bixbyite In2O3 (space group Ia-3), N on O's site next to Zn on In's site, charge +2, spin 1, on the In site with 6 O at a mean 2.19 Å, about C1 symmetry, nucleus: In with 5 O at 2.09 to 2.18 Å, 2.68 Å from the atom with the most spin by PBEsol on HSE06 geometries (remark: the isotropic part lacks core polarization) → ¹¹⁵In isotropic hyperfine constant 4.94 MHz, axial hyperfine parameter b for indium-115 (with A∥ = a + 2b) 5.39 MHz